crystal; space group; functional; remark; result
SrCuSn; P-6m2; r2SCAN; -; "lightness (L*) 76; a* value -4; CIELAB b* 16; C* (CIELAB color) 16"
Ba2Ir3O10; C2/m; HSE06; -; calculated lowest direct bandgap 0.67 eV
Ba8RhN2; C2/m; r²SCAN+rVV10; -; "Ba 5p orbital occupancy per atom 6.0; centroid of the occupied Ba 5p PDOS (E_F = 0) -13.96 eV; Rh 4d orbital occupancy per atom 9.1; centroid of the occupied Rh 4d PDOS (E_F = 0) -1.68 eV; N 2p orbital occupancy per atom 4.7; centroid of the occupied N 2p PDOS (E_F = 0) -1.94 eV"
Gd2Rh2Cd; Immm; r2SCAN; -; DOS(E_F) 0.55 per eV per atom
NbPd6Cu; P4/mmm; r2SCAN; -; "rigidity modulus 68.1 GPa; E 183 GPa; Poisson ratio 0.34; theoretical density 11.2 g/cm^3; modulus of hydrostatic compression 193 GPa; elastic anisotropy (universal index) 1.5"
BiAl(PO4)2; C2/m; r2SCAN; -; "magnitude of e²qQ/h at the Al site 10.3 MHz; highest NQR transition frequency for Al 3.09 MHz; principal EFG component V_zz at the P site -1.92 ×10²¹ V/m²; EFG asymmetry (P) 0.27"
Pt12GaSn3; P4/mmm; r2SCAN; -; "Sn 5s orbital occupancy per atom 1.4; centroid of the occupied Sn 5s PDOS (E_F = 0) -8.19 eV; Sn 5p orbital occupancy per atom 2.5; centroid of the occupied Sn 5p PDOS (E_F = 0) -5.45 eV"
BaYAuTeSe2; Cmcm; r²SCAN+rVV10; elastically unstable; theoretical density 6.80 g/cm^3
La2Fe2Sn2C; C2/m; r2SCAN; -; "partial DOS of La 5d states at E_F per eV and La atom 0.17; partial DOS of La 4f states at E_F per eV and La atom 0.021; partial DOS of Fe 3d states at E_F per eV and Fe atom 0.28; partial DOS of Sn 5s states at E_F per eV and Sn atom 0.006; partial DOS of Sn 5p states at E_F per eV and Sn atom 0.064; partial DOS of C 2p states at E_F per eV and C atom 0.023"
CuC10O2N2H8S2; P-1; r²SCAN+rVV10; -; heat of formation -0.03 eV atom⁻¹
Ti4Ru3Ir; Pmmm; r2SCAN; -; "absorption cross section per unit volume of a small sphere in water from 400 to 700 nm 6.8 μm²/μm³; absorption cross section per unit volume of a small sphere in water from 700 to 1350 nm 3.6 μm²/μm³"
CsTiI3; C2/c; r²SCAN+U+rVV10; -; "principal EFG component V_zz at the Cs site 1.96 ×10²¹ V/m²; EFG asymmetry (Cs) 0.11; magnitude of e²qQ/h at the Cs site 0.163 MHz; highest NQR transition frequency for Cs 0.035 MHz; principal EFG component V_zz at the Ti site 4.24 ×10²¹ V/m²; EFG asymmetry (Ti) 0.71"